Simulation summary

formula & space group & system & functional & electron affinity χ [eV] \\
\hline
Cd5S2Se3 & Imm2 & (100) surface, 6.3 Å film & r2SCAN & 3.99 \\